We ran PBEsol (partly with r2SCAN force constants) + T-matrix and Boltzmann transport on a germanium-on-silicon substitution (Ge_Si) in 4H-SiC (P6₃mc) (polytype 4H, site Si_h, defect charge q = 0, defect conc. 1E20/cm3, directional avg.) (remark: the same calculation in r2SCAN missed its lab check) and found that its lattice thermal conductivity κL at 300 K in the mass-only approximation for defect scattering is 220 W/mK and its κ_lat at 300 K with the defect modeled as a pure force-constant perturbation is 407 W/mK.